DFT results

We ran LDA on HfMoSn in I4mm, No. 107 and found that its formation energy is -0.2 eV/atom.